Simulation summary

1. RhInSn3 in #12: DFT (r2SCAN) single-crystal elastic constant C46 0.7 GPa
2. MgWPt6 in P4/mmm: DFT (r2SCAN) single-crystal elastic constant C11 344 GPa, single-crystal elastic constant C12 188 GPa, single-crystal elastic constant C13 194 GPa, single-crystal elastic constant C33 335 GPa, single-crystal elastic constant C44 129 GPa, single-crystal elastic constant C66 136 GPa
3. RbSnS4 in #14: r2SCAN+rVV10 single-crystal elastic constant C46 6.1 GPa
4. Ag2Mn3S6 in #12: DFT (r2SCAN) single-crystal elastic constant C11 81.5 GPa, single-crystal elastic constant C12 36.9 GPa, single-crystal elastic constant C13 32.8 GPa, single-crystal elastic constant C22 121 GPa, single-crystal elastic constant C23 38.7 GPa, single-crystal elastic constant C33 82.9 GPa
5. ScRuPdAl in F-43m: DFT (r2SCAN) single-crystal elastic constant C11 280 GPa, single-crystal elastic constant C12 110 GPa, single-crystal elastic constant C44 82.6 GPa
6. HfNbCr in #74: DFT (r2SCAN) single-crystal elastic constant C11 204 GPa, single-crystal elastic constant C12 85.8 GPa, single-crystal elastic constant C13 81.1 GPa, single-crystal elastic constant C22 218 GPa, single-crystal elastic constant C23 108 GPa, single-crystal elastic constant C33 170 GPa
7. SrZrZn4 in #191: DFT (r2SCAN) single-crystal elastic constant C11 158 GPa, single-crystal elastic constant C12 41.4 GPa, single-crystal elastic constant C13 23.7 GPa, single-crystal elastic constant C33 107 GPa, single-crystal elastic constant C44 25.9 GPa
8. Li4NH in I41/a: DFT (r2SCAN) single-crystal elastic constant C16 17.5 GPa